Calculated properties

crystal; space group; system; method; remark; result
a-InGaZnO4 (6.9 OH/nm²); -; "band of the bend of OH bonded to Hf and In (the higher in wavenumber of 2 such; one mode per cell) at the reacting site before the step O-H* + O-HfCl3* → (O)2HfCl2* + HCl (earlier: HfCl4 binds at O-H and loses Cl as HCl), 1.2 nm² surface cell"; rev-vdW-DF2; "not checked against measurements; one small patch, and a learned potential made the glass"; out-of-plane IR intensity per cell 16 km/mol
polar orthorhombic hafnia; No. 29; pair made of Ti incorporated on the Hf sublattice and the H interstitial (Ti_Hf–H_i), charge +2, spin 1/2, about C1 symmetry, nucleus: O with 1 Ti at 1.89 Å and 2 Hf at 2.23 to 2.55 Å, 2.23 Å from the atom with the most spin; r2SCAN on HSE06 geometries; the electron may be partly the host's own; "¹⁷O quadrupole coupling constant -6.14 MHz; site spin magnetisation (Voronoi-cell integration) 0.439 electrons"
Ti:Hf0.75Zr0.25O2 in the antipolar Pbca phase, 6.25 cation% Ti; -; stress-free, Hf23Zr7Ti2O64 SQS supercell, one configuration; DFT (LDA); not checked against measurements; "shortest pseudocubic lattice parameter 4.938 Å; length of the middle pseudocubic axis 4.993 Å; longest pseudocubic lattice parameter 5.168 Å"
amorphous In-Zn mixed oxide with a molar In-to-Zn ratio of 1:5; -; "O atom (bonded to 1 In and 3 Zn; 2.97 Å from the defect) at an O vacancy (charge 0; the missing O was bonded to 4 Zn; nearest metals Zn at 1.6 Å, Zn at 1.7 Å, Zn at 1.8 Å, Zn at 2.0 Å and Zn at 3.4 Å)"; LAK on r2SCAN geometries; "such values missed their lab check; a learned potential made the glass"; ¹⁷O quadrupole coupling C_Q (eQV_zz/h) 2.78 MHz
reaction Ru(C6H6)(chd)* → Ru(C6H6)* + chd* on Al-terminated RuAl(100) precovered with 4.3 C2H5 per nm²; -; 1.61 nm² cell, chd: 1,3-cyclohexadiene; RPBE//rev-vdW-DF2; "only an estimate, as no saddle converged; the reactant is unbound in this method, so this means little"; intrinsic activation energy of the surface step, from the adsorbed reactant 6.95 eV
amorphous mixed oxide of indium, gallium and zinc in the atomic proportions 1:1:2; -; "In atom (with a share of the trapped electrons; neighbours O at 2.15, 2.25, 2.26, 2.26 and 2.47 Å; nearest metal Zn at 2.60 Å; 4.14 Å from the defect) at interstitial H (charge -1; as a hydroxyl; nearest metals Zn at 2.5 Å, Zn at 2.5 Å, Zn at 2.7 Å, Ga at 2.8 Å and In at 3.1 Å)"; LAK on r2SCAN geometries; "such values missed their lab check, which had only other elements; a learned potential made the glass; it may ionize in a larger cell; metals trap two of the electrons, and in HSE06 such forms are almost never as stable as charge +1; includes a lasting rearrangement of the glass"; "C_Q(¹¹⁵In) 86 MHz; quadrupole asymmetry parameter η 0.67"
zirconium silicate; No. 141; pair made of Al incorporated on the Si sublattice and a missing O atom (Al_Si–v_O), charge 0, spin 1/2, about Cs symmetry, nucleus: Zr with 8 O at 2.12 to 2.28 Å, 3.63 Å from the atom with the most spin; PBEsol on HSE06 geometries; -; "⁹¹Zr nuclear quadrupole coupling constant (NQCC) -25.6 MHz; site spin magnetisation (Voronoi-cell integration) 0.009 electrons"
bare α-Al2O3 (1-102) substrate; -; "S atom (in C2H5S; bonded to C, and to Al of the surface; accepting an H bond from O) of reacted EtSH (split into C2H5S (on Al) and H (on O)), surface coverage 0.82 nm⁻²"; r2SCAN+rVV10; other products may be lower; "interatomic distance between bonded S and C atoms 1.83 Å; r(S_ads–Al_surf) 2.31 Å; length of the hydrogen bond accepted from oxygen, measured between H and the acceptor 2.04 Å; vertical distance above the highest heavy atom of the adsorbate-free surface 2.0 Å"
aluminum nitride; -; Mo incorporated on the Al sublattice (Mo_Al), overall spin moment 0 μB when the defect charge is +3, 1 μB when it is +2; HISS; such values missed their lab check; "reorganisation energy λ for q = +3, starting at the q = +2 equilibrium geometry 0.87 eV; Huang–Rhys factor on the q = +3 potential energy surface, starting from the q = +2 structure 12; ħΩ (charge +3, +3/+2 configuration coordinate) 65 meV; reorganisation energy λ for q = +2, starting at the q = +3 equilibrium geometry 0.87 eV; Huang–Rhys factor on the q = +2 potential energy surface, starting from the q = +3 structure 12; ħΩ (charge +2, +3/+2 configuration coordinate) 63 meV"
bare Ge(100), with buckled dimers (p(2×2)); -; C atom (bonded to H, 2 C and Pt) of intact adsorbed Pt(MeCp)Me3, coverage 0.78 per nm²; HSE06 ΔSCF on r2SCAN+rVV10 geometries; "not checked against measurements; partly dissociated, with a bond stretched by over 18%; at best metastable, as a reacted form is lower; less sure, as electrons probably drifted into a level that the hole pulls down"; core-level C 1s binding-energy shift (relative to C bonded to H, 2 C and Pt in gaseous Pt(MeCp)Me3, 1.42, 1.43 and 2.33 Å from its heavy neighbours) -0.91 eV
bare, unpassivated (-111) surface of the monoclinic polymorph of ZrO2; -; "surface Zr atom (bonded to 5 O, and to O of the adsorbate; 1.1 Å below the adsorbate-free surface's top heavy atom) beside intact adsorbed EtCOOH, surface coverage 0.75 nm⁻²"; r2SCAN on r2SCAN+rVV10 geometries; "at best metastable, as a reacted form is lower; a bond of the surface opens"; "Zr Bader charge (ground state) 2.64 e; net Bader charge of the core-ionized zirconium atom, core-hole charge included 2.68 e"
LaCl3(10-10) surface; -; reaction La* + 3 Cl* + H(Me2amd)(g) → La vacancy + LaCl2(Me2amd)(g) + HCl(g) (Me2amd = N,N'-dimethylacetamidinate) at a top La atom (originally bonded to 8 Cl), 1.96 nm² supercell; ωB97M-V//r2SCAN+rVV10; r2SCAN+rVV10 missed its lab check on which materials etch; net reaction energy per atom removed 5.55 eV
thermal ALD of Ti5Si3 on Si/Ti-terminated Ti5Si3(0001) from Ti(CH3)2Cp2, then SiH4; -; doses: 10 Pa for 2 s then 100 Pa for 10 s, with 5 s purges; a mean-field microkinetic model on RPBE//rev-vdW-DF2 (worse than guessing on published processes); "this model missed its lab check; the model has no sink for the precursor's carbon, so any that stays limits growth; no growth of Ti5Si3; that may be false, as this functional puts deposition too far uphill"; "net number of Si atoms deposited per unit area per cycle at 100 °C 0.00 atoms/nm²; net number of Ti atoms deposited per unit area per cycle at 100 °C 0.00 atoms/nm²; net number of Si atoms deposited per unit area per cycle at 300 °C 0.00 atoms/nm²; net number of Ti atoms deposited per unit area per cycle at 300 °C 0.00 atoms/nm²"
HfO2:(Y,Mo) in the polar Pca2₁ phase, on 6.25% and 3.12% of cation sites respectively; -; cell relaxed to zero stress, single Hf29Y2MoO64 SQS, all units switched together through Pbcm, oxygen penetrating the cation planes; DFT (LDA); not checked against measurements; "polarization switching barrier 157.2 meV per formula unit; total energy change on polarization reversal with the dopant configuration frozen 1.2 meV per formula unit; P_s = ΔP/2 along the c axis 67.3 μC/cm²"
Pd2Al3; No. 164; free-standing [10-10] NW (diameter 1.03 nm), 38 atoms per unit cell, composition Al22Pd16, T = 300 K, transport along the wire axis, projected onto atomic spheres; DFT (r2SCAN); -; relative contribution of under-coordinated atoms to the ballistic conductance 78.0 %
gas-phase dissociative electron attachment e⁻ + RuH(iPr-amd)(CO)2 → RuH(CO)2 + iPr-amd⁻; -; iPr-amd: N,N'-diisopropylacetamidinato; B2GP-PLYP-D3(BJ)//ωB97X-D3(BJ); not checked against measurements; thermochemical threshold at 0 K 2.71 eV